{"compound": "amorphous HfO2 with 6.7 OH/nm²", "system": "reaction [C6H6N]* + InMe3 → Me* + [C6H6N]InMe2 (InMe3 = trimethylindium) at a full inhibitor layer of aniline (bound by aniline + OH* → C6H6N* + H2O; 4.2 per nm²), 1.19 nm² periodic slab model", "method": "optB88-vdW//r2SCAN+rVV10", "remark": "not checked against measurements; one patch of a glass that a learned potential made", "E_TS relative to the separated reactants [eV]": 0.99, "activation barrier relative to the adsorbed state [eV]": 1.73, "reaction energy with the products still adsorbed, referenced to the separated reactants [eV]": -0.21, "reaction energy from the separated reactants to the separated products [eV]": 0.91}